At the r2SCAN+rVV10 level, monoclinic RbAlThS<sub>4</sub> (P2<sub>1</sub>/m, no. 11) shows a calculated band-gap energy of 2.64 eV.